First-principles data

Compound  Symmetry  Method  Volume per atom [Å3/atom]
C6F4S4  P21/c  r2SCAN+D3(BJ)  15.4